Computed values

Formula, Space group, System, Functional, Remark, Formation energy in the +6 charge state with the Fermi level at the valence band maximum [eV]
B-Nb₂O₅, C2/c, "Mo interstitial, μ_i = μ_i(pure element) for every species", HSE06 hybrid DFT, a lower state may be missing; an unsure finite-size correction; a hybrid suits this metal reservoir poorly; not checked against measurements, -16.20